At the PET-OMat-S (machine-learned potential) level, NaAu3 (Fm-3m) shows a formation energy of -0.16 eV per atom.
At the PET-OMat-S (machine-learned potential) level, Al4In2P3As3 (#8) shows a formation energy of -0.42 eV per atom.
At the DFT (PBEsol) level, In2Al3As5 (#160) shows a formation energy of -0.32 eV per atom.
At the PET-MAD-S 1.6 (machine-learned potential) level, HfScW2Mo2 (#44) shows a formation energy of -0.09 eV per atom.
At the r2SCAN+D3(BJ)-ATM level, a sheet of 2H-TaS2 (P63/mmc) (1 layer) shows a formation energy of -1.21 eV per atom.
According to DFT-LDA, Ni2TlS2 (#139) has a formation energy of -0.44 eV per atom.
According to DFT (PBE), Ta3W2C5 (#71) has a formation energy of -0.31 eV per atom.
At the DFT-LDA level, SiGe2N4 (#11) shows a formation energy of -0.81 eV per atom.